Task: estimate the HSE result for HfTi3O8 in C2/m (+0.75% uniaxial strain along [001]).
Answer: theoretical energy gap 3.43 eV